Task: estimate the DFT (r2SCAN) result for ordered PbGe0.4Si0.6 (R3m) (fixed Sn5Ge2Si3 cell).
Answer: mean nearest-neighbour distance 2.564 Å and average Pb-site bond length (4 nearest neighbors) 2.749 Å